Formula & Space group & Case & Theory & Remark & Result \\
\hline
Y2AlBN4 & P-6m2, no. 187 & - & PBEsol & - & average DOS within approximately ±0.2 eV of the Fermi level 0.508 states/eV per atom \\
Li7TaO6 & R3, no. 146 & +0.5% biaxial strain in the (10-10) plane & HSE06 & doubtful & electron band mass 2.41 m_e \\